DFT results

DFT-HSE06 gives MgCu2SiS4(100) surface in I-42m (13.4 Å film) an IP of 6.5 eV.